First-principles data

Ag<sub>2</sub>GaInTe<sub>4</sub> (space group I-42m) by r2SCAN meta-GGA (remark: without LO-TO splitting) -> highest phonon wavenumber at q = 0 (without LO–TO splitting) 208 cm^-1
LiSrP (space group P-6m2), +2.4% biaxial strain in the (11-20) plane by r2SCAN meta-GGA (remark: without LO-TO splitting) -> highest phonon wavenumber at q = 0 (without LO–TO splitting) 420 cm^-1